| Crystal | System | Functional | Remark | Result |
|---|---|---|---|---|
| a vacancy of O at the 180° domain wall on (100) in polar orthorhombic (Pca21) Hf0.5Zr0.5O2 | with the tetragonal pattern reversed and the polar layers in register, cations ordered in planes that alternate along c, charge +2, defect at (0.25, 0.25, 0.25) of the non-polar parent's cell, 4-fold O site, one defect per 51 Å² of wall, wall moving with oxygen crossing the cation plane | LDA on r²SCAN+rVV10 geometries | not checked against measurements; the wall slides freely from some places; a well on the path isn't counted; uncorrected for its images' field, which can attract the wall | maximum cumulative energy rise as the domain wall passes the defect, easier direction 0.401 eV; maximum cumulative energy rise as the domain wall passes the defect, harder direction 0.478 eV |
| electron-impact ion-pair formation from gas-phase MoH2Cl3 giving rearranged MoH2Cl2⁺ and Cl⁻ | - | ωB97M-V//ωB97X-D3(BJ) | not checked against measurements; a ground state's spin is unsure | thermochemical reaction threshold ΔE(0 K) 8.35 eV |